First-principles data

## Ru(0001) (clean surface), surface Ru atom (bonded to 9 Ru, and to C of the adsorbate; level with the adsorbate-free surface's top heavy atom; one of 4 alike) beside intact adsorbed PhSH, adsorption density 0.99 nm⁻²
RPBE ΔSCF on r2SCAN+rVV10 geometries results
remark: its lab check passed, but had no case like this; at best metastable, as a reacted form is lower
binding energy Eb of the ruthenium 3d5/2 level with respect to the Fermi energy after calibration to one experimental line: 279.74 eV
binding energy offset of the ruthenium 3d5/2 photoemission peak from the substrate's own peak: -0.25 eV

## bare RuAl(110), surface Ru atom (bonded to 6 Al and 4 Ru, and to Si of the adsorbate; 0.1 Å above the adsorbate-free surface's top heavy atom) beside intact adsorbed SiH3, coverage 1.00 per nm²
PBEsol ΔSCF on r2SCAN+rVV10 geometries results
remark: its lab check passed, but had no case like this; partly dissociated, with a bond stretched by over 18%; its calibration, in a metal, may not carry over; at best metastable, as a reacted form is lower
binding energy Eb of the ruthenium 3d5/2 level with respect to the Fermi energy after calibration to one experimental line: 278.81 eV